Computed values

Q: What does DFT-r2SCAN give for Bi₃Ir₄AsS₄ [R3]?
A: The cell volume per atom is 19 Å³/atom.